Calculated properties

LDA gives a free-standing 2D crystal of HfSTe (two monolayers in the same orientation, tellurium above sulfur) (remark: doubtful) a work function of 5.2 eV.
PBE+D3 predicts that a free-standing 2D crystal of Sb2SeTe2 (bilayer, parallel stacking, Te over Te) (remark: doubtful) has an ionization energy of 5.3 eV.
AM05 predicts that CdNiS2 (cadmium nickel sulfide) (space group P3m1) has a magnetic moment of 0.3 μB per atom.
LDA predicts that a free-standing 2D crystal of InGaSeTe (180°-twisted bilayer, Se-on-In stacking) (remark: doubtful) has an ionization energy of 4.8 eV.
MACE-MPA-0+D3(BJ) (machine-learned potential) predicts that NaLiTe (sodium lithium telluride) (space group P4/nmm) has an elastic constant C44 of 9.35 GPa and a highest zone-centre vibration of the computed cell of 366.2 cm⁻¹.
PBE+D3(BJ) predicts that a sheet of MoSSe (two layers, parallel, S over Mo) (remark: doubtful) has an ionization energy of 4.5 eV.
PBEsol predicts that In2AlNSb2 (space group I-4m2) has a lattice constant a of 4.126 Å, a lattice constant c of 17.80 Å, a density of 5.636 g/cm³, a mean distance to the nearest neighbour of 2.446 Å and a mean distance from N to its 4 nearest neighbours of 2.283 Å.
PBEsol gives Cs2Cd2Br3Cl3 (space group R-3m) (1 + 1 superlattice) an elastic Debye temperature of 192.5 K.
HSE06@PBE predicts that a sheet of InGaSSe (two layers, parallel, Se over S) has a computed smallest direct gap of 1.961 eV.
PBE+D3(BJ) gives a free-standing 2D crystal of InGaO2 (indium gallium oxide) (bilayer, 180° twist, O on top of O) a lattice constant a of 3.251 Å, a mean distance to the nearest neighbour of 2.038 Å, a height between the outermost atoms of 11.60 Å and a spacing of the two layers' centres of 7.362 Å.
PBE+D3(BJ) predicts that a sheet of MnBi2Te4 (two layers, parallel, Te over Te) has an electron affinity of 4.1 eV.
EAM (force field) gives the Fe-Pd-Pt-Ni compound Fe4PdPtNi2 (space group P4/mmm) ((2,2) superlattice) a volume of 12 Å³ per atom.
PET-OMat-S (machine-learned potential) predicts that the Ni-Ir compound NiIr (space group Pmmn) ((2,2) superlattice) has a bulk modulus of 262 GPa.
SevenNet-0+D3(BJ) (machine-learned potential) gives MgHgTe2 (magnesium mercury telluride) (space group P3m1) a bulk modulus of 40 GPa.
WC gives HfTiCN (space group C2/m) ((1,1) superlattice) a formation energy of -1.6 eV per atom.
MACE-MPA-0 (machine-learned potential) gives V6NiSi (space group Pm-3) (1 + 1 superlattice) a volume of 13 Å³ per atom.